Computed values

Compound  Space group  Case  Functional  Remark  Result
aqueous-phase complexation reaction Nb(SO4)(OH)3(H2O)2 + HSO4⁻ + H⁺ ⇌ NbO(HSO4)(SO4)(H2O)3 + H2O  -  ligand, in any protonation state: sulfate  ωB97M-V/SMD//B3LYP-D4 with no outer waters and a literature proton hydration energy  not checked against measurements, and ωB97M-V/SMD's mean absolute error on binding constants is 9.3 log units  log10(K_eq) at T = 25 °C -3.7; standard Gibbs energy of reaction (Δ_rG°) at 25 °C 21.3 kJ/mol
Ge(111) with a monolayer of H (one on each outermost Ge atom)  -  etch step (*Ge)GeBr3 + HF(g) + H2O(g) → *GeH + GeBr3F(g) + H2O(g) (HF breaking the last Ge-Ge back bond, with H2O as the proton's relay), 1.25 nm² cell  r2SCAN+rVV10  its k-points omit Γ, so the gap may be too wide  calculated thin-slab bandgap (before the etch step, surface states included) 1.49 eV; calculated E_g of the thin slab at the TS, surface states included 0.75 eV; calculated electronic gap of the thin product slab (surface states included, no gas-phase products present) 1.49 eV
(001)-oriented anatase TiO2 after surface hydroxylation (4.7 × 10¹⁴ terminal OH groups/cm²)  -  surface O atom (bonded to Ti, and to Ti of the adsorbate; accepting an H bond from O; 0.1 Å above the adsorbate-free surface's top heavy atom) beside the adsorbed product of the step O-H* + Ti(NEtMe)4 → O-Ti(NEtMe)3* + HNEtMe, coverage 0.78 per nm²  r2SCAN+rVV10  the real surface's full reconstruction is left out; the product may have lower forms  bond length d(O-Ti) 1.78 Å; surface–adsorbate O–Ti bond length 1.97 Å; H-to-acceptor distance in the hydrogen bond received from oxygen 1.58 Å
zinc-blende GaP  F-43m  Cd on Ga's site next to Cd on Ga's site, charge -1, spin 1/2, about C2v symmetry, nucleus: P with 4 Ga at 2.36 to 2.37 Å, 7.72 Å from the atom with the most spin, mean of 2 alike  PBEsol on HSE06 geometries  -  spin density integrated over the atom's Voronoi cell 0.028 electrons
Ta  P42/mnm  interstitial H, another low site, H next to 4 Ta, 1.87 Å from the nearest ideal Ta site  PBEsol on rescaled r2SCAN geometries  not checked against measurements  energy relative to the most stable r2SCAN site (H with 4 Ta neighbors) excluding zero-point energy 0.14 eV
the gas-phase dissociative ionization e⁻ + MoO2H(iPr-amd) → MoO2H⁺ (rearranged) + iPr-amd + 2 e⁻  -  iPr-amd: N,N'-diisopropylacetamidinato  r2SCAN-D4//ωB97X-D3(BJ)  not checked against measurements  thermochemical onset at 0 K 12.82 eV
wurtzite ZnO with Na on 8.33% of the cation sites and compensating vacancies on 4.17% of the O sites  -  stress-free, one quasi-random Zn44Na4O46 cell, single domain  PBEsol  not checked against measurements; the gap is narrow, which makes responses unsure  elastic tensor component C11 159 GPa; elastic tensor component C12 96 GPa; elastic tensor component C13 85 GPa; elastic tensor component C33 172 GPa; elastic tensor component C44 30 GPa
gas-phase oxidative addition of CH3CH2I to Cu(acac) to give Cu(C2H5)(acac)I  -  acac: acetylacetonate  ωB97X-D3(BJ)  -  net atomic charge of Cu in the product from Hirshfeld population analysis 0.50 e
amorphous gallium-zinc oxide (5:1 Ga:Zn)  -  O atom (neighbours Ga at 1.85 Å (which has 4 O), Ga at 1.92 Å (4 O), Ga at 1.97 Å (4 O); 1.42 Å from the defect) at an O vacancy (charge +2; the missing O was bonded to 3 Ga; nearest metals Ga at 2.0 Å, Ga at 2.2 Å, Ga at 2.2 Å, Ga at 3.1 Å and Ga at 3.6 Å)  r2SCAN  not checked against measurements; a learned potential made the glass; without the cell's charged background, about 0.2 eV higher per unit of positive charge; with the core hole its sign may differ  initial-state oxygen 1s core-electron binding energy minus its mean value in the film without defects 0.89 eV; defect-induced initial-state shift in the O 1s binding energy of the same atom 1.47 eV
α-quartz silicon(IV) oxide  P3221  H at an interstitial site paired with a Si vacancy, net spin 1 μB at charge -2 and 0 μB at charge -3, in a metastable form at charge -2  HSE06  one charge is never the lowest (negative U); an unsure charge correction; such values missed their lab check  relaxation energy in charge state -2, from the equilibrium geometry of charge state -3 1.20 eV; Huang–Rhys factor S for relaxation in charge state -2 from the geometry of charge state -3 26; effective phonon energy ħΩ in charge state -2, along the -2/-3 configuration coordinate 38 meV; relaxation energy in charge state -3, from the equilibrium geometry of charge state -2 1.41 eV; Huang–Rhys factor S for relaxation in charge state -3 from the geometry of charge state -2 29; effective phonon energy ħΩ in charge state -3, along the -2/-3 configuration coordinate 42 meV
amorphous InGaZnO4 of low density (4.75 g/cm³)  -  O atom (of those within 4 Å) whose 1s level changes most at an O vacancy holding one H (charge -1; with two electrons trapped on metals)  HSE06 ΔSCF on r2SCAN geometries  not checked against measurements; a learned potential made the glass; most sites may ionize in a larger cell; some sites aren't minima in HSE06; some sites include a lasting rearrangement of the glass; most sites are probably less stable than at charge +1  dispersion (1 s.d.) of oxygen 1s core-level shifts among 26 sites 0.42 eV
displacement of 2 H2O from [Cu(C2H8N2)2(H2O)2]²⁺(aq) by C2H8N2(aq) to form [Cu(C2H8N2)3]²⁺(aq)  -  ligand, in any protonation state: ethylenediamine  LC-ωPBE-D3(BJ)/SMD//B3LYP-D4 with no outer waters  the same calculation in ωB97M-V/SMD missed its lab check; the method's mean absolute error on like measurements is 10.4 log units  log₁₀ K_bind (25 °C) 3.1